Calculated properties

We ran r2SCAN+rVV10 on zirconium(IV) telluride (space group P-3m1) and found that its D(E) averaged from about 0.2 eV below to about 0.2 eV above E_F is 0.279 states/eV per atom and its mean carrier speed at the Fermi energy is 5.203 10⁵ m/s. When TaWRu2 intermetallic (space group Pmmm) is calculated with PBEsol, the D(E) averaged from about 0.2 eV below to about 0.2 eV above E_F is 1.053 states/eV per atom and the mean carrier speed at the Fermi energy is 4.272 10⁵ m/s. When Nb3Fe3Ga2C2 (niobium iron gallium carbide) (space group P-4m2) is calculated with PBE, the D(E) averaged from about 0.2 eV below to about 0.2 eV above E_F is 0.710 states/eV per atom, the spin polarization near E_F is -49.34 % and the largest local spin magnetic moment μ_spin is 2.044 μB. We ran PBEsol on CuInAsCl (space group I212121) (remark: doubtful) and found that its D(E) averaged from about 0.2 eV below to about 0.2 eV above E_F is 0.019 states/eV per atom. We ran revTPSS on Nb2WCN2 (space group P3m1) (+0.8% axial strain in the [0001] direction) and found that its D(E) averaged from about 0.2 eV below to about 0.2 eV above E_F is 0.161 states/eV per atom. We ran PBE on Ni2GaAl (space group P4/mmm) and found that its D(E) averaged from about 0.2 eV below to about 0.2 eV above E_F is 0.425 states/eV per atom and its mean carrier speed at the Fermi energy is 6.936 10⁵ m/s. When ScNi2 intermetallic (space group Fd-3m) is calculated with PBEsol, the D(E) averaged from about 0.2 eV below to about 0.2 eV above E_F is 0.779 states/eV per atom. We ran PBEsol on RhCo4 intermetallic (space group R-3m) (+1.5% axial strain in the [0001] direction) and found that its D(E) averaged from about 0.2 eV below to about 0.2 eV above E_F is 1.277 states/eV per atom, its spin polarization near E_F is -43.42 %, its largest local spin magnetic moment μ_spin is 1.728 μB, its strain energy E_s is 2.809 meV per atom and its tension-positive uniaxial stress is 5.681 GPa. We ran PBE on TiAl2 (space group Cmmm) (+2.25% uniaxial strain along [001], other dimensions held) and found that its D(E) averaged from about 0.2 eV below to about 0.2 eV above E_F is 0.445 states/eV per atom, its strain energy E_s is 4.557 meV per atom and its tension-positive uniaxial stress is 3.994 GPa. We ran PBEsol on Mn3Sn intermetallic (space group P63/mmc) (nonmagnetic calculation) and found that its D(E) averaged from about 0.2 eV below to about 0.2 eV above E_F is 2.444 states/eV per atom and its total energy relative to the ferromagnetically initialized calculation is 208.3 meV per Mn atom. When FeCoPt2B4 (iron cobalt platinum boride) (space group Pm) (biaxially strained by +1.6% in the (100) plane, cell otherwise fixed) is calculated with LDA (remark: doubtful: the average over energy may be far from the value at the Fermi level itself, and can even change the other way), the D(E) averaged from about 0.2 eV below to about 0.2 eV above E_F is 0.251 states/eV per atom. When Ti3Mn3InSb (titanium manganese indium antimonide) (space group Amm2) (under biaxial strain of +2.4% in the (001) plane) is calculated with AM05 (remark: doubtful), the D(E) averaged from about 0.2 eV below to about 0.2 eV above E_F is 0.881 states/eV per atom, the spin polarization near E_F is -11.01 % and the largest local spin magnetic moment μ_spin is 2.511 μB. When CaHfCd6 intermetallic (space group P4/mmm) (uniaxial strain ∥ [100]: +1.6%, transverse dimensions constant) is calculated with RPBE, the D(E) averaged from about 0.2 eV below to about 0.2 eV above E_F is 0.594 states/eV per atom. When MgAl2CGe (space group P3m1) (+1.2% uniaxial strain along [0001]) is calculated with PBE, the D(E) averaged from about 0.2 eV below to about 0.2 eV above E_F is 0.213 states/eV per atom, the strain energy E_s is 0.703 meV per atom and the tension-positive uniaxial stress is 1.088 GPa. We ran PBE on L12 LaPb3 (space group Pm-3m) and found that its D(E) averaged from about 0.2 eV below to about 0.2 eV above E_F is 0.643 states/eV per atom, its unscreened plasma energy averaged over polarisation directions is 6.347 eV and its ⟨ρλ⟩ (orientational average) is 10.62 10⁻¹⁶ Ω m². When VSi (vanadium silicide) (space group Fm-3m) is calculated with PBE, the D(E) averaged from about 0.2 eV below to about 0.2 eV above E_F is 1.002 states/eV per atom, the mean carrier speed at the Fermi energy is 3.538 10⁵ m/s, the elastic constant C11 is 308.6 GPa, the elastic constant C12 is 55.24 GPa and the elastic constant C44 is -4.28 GPa. We ran PBEsol on CoPtB (cobalt platinum boride) (space group Ima2) and found that its D(E) averaged from about 0.2 eV below to about 0.2 eV above E_F is 0.856 states/eV per atom, its spin polarization near E_F is -37.82 % and its largest local spin magnetic moment μ_spin is 0.615 μB. When RbCuMnN2 (space group P-4m2) (on the lattice of RbCuTaN2) is calculated with SCAN, the D(E) averaged from about 0.2 eV below to about 0.2 eV above E_F is 0.290 states/eV per atom, the spin polarization near E_F is 96.75 % and the largest local spin magnetic moment μ_spin is 3.618 μB. When Mn3FeSi4 (manganese iron silicide) (space group R3) (shear strain of +1.5% between the [1-100] and [0001] directions) is calculated with PBEsol, the D(E) averaged from about 0.2 eV below to about 0.2 eV above E_F is 0.764 states/eV per atom, the spin polarization near E_F is -39.16 %, the largest local spin magnetic moment μ_spin is 0.838 μB, the strain energy E_s is 1.110 meV per atom and the τ is 2.123 GPa. When B1 zirconium mononitride is calculated with PW91, the D(E) averaged from about 0.2 eV below to about 0.2 eV above E_F is 0.335 states/eV per atom and the mean carrier speed at the Fermi energy is 10.14 10⁵ m/s. When a two-dimensional crystal of niobium(IV) oxide (uniaxially strained by -1.6% along a shortest lattice vector) is calculated with PBEsol (remark: doubtful: the cells may differ in a second way, such as a distortion that only some of them made, so their differences needn't come from the stated change), the D(E) averaged from about 0.2 eV below to about 0.2 eV above E_F is 0.518 states/eV per atom, the strain energy E_s is -2.823 meV per atom and the uniaxial stress as force per unit width (positive for tension) is -1.226 N/m. We ran PBE on Co2NiMn intermetallic (space group I4/mmm) (with the lattice vectors of Co2NiAl) (remark: doubtful) and found that its D(E) averaged from about 0.2 eV below to about 0.2 eV above E_F is 1.362 states/eV per atom and its spin polarization near E_F is -40.12 %. We ran LDA on TiNbC2 (titanium niobium carbide) (space group R-3m) and found that its D(E) averaged from about 0.2 eV below to about 0.2 eV above E_F is 0.320 states/eV per atom. When AlBSb2 (space group C2/m) is calculated with r2SCAN+rVV10, the D(E) averaged from about 0.2 eV below to about 0.2 eV above E_F is 0.255 states/eV per atom.